Computed values

1. monoclinic BaNi$_{3}$P$_{4}$O$_{14}$ [P2$_{1}$/c]: r2SCAN+U hole mass (at 4° from c) 5.2 m_e, hole mass (along b) 9.9 m_e, hole mass (at 4° from the normal to the bc plane) 21 m_e